First-principles data

* cubic SrMoF$_{6}$ (space group Fm$\bar{3}$m): r²SCAN electronic density of states near the Fermi level (within about 0.2 eV) 0.979 states/eV per atom, spin polarization near the Fermi level 100 %, max. atomic spin moment m$_{s}$ 1.301 μ_B
* tetragonal CrPd$_{2}$Au (space group P4/mmm), neutral Au-on-Pd antisite ($\mathrm{Au_{Pd}}$), 32 atoms/cell: BEEF-vdW electronic density of states near the Fermi level (within about 0.4 eV) 0.896 states/eV per atom, spin polarization near the Fermi level 67.81 %, total spin moment per cell 28.83 μ_B, max. atomic spin moment m$_{s}$ 3.416 μ_B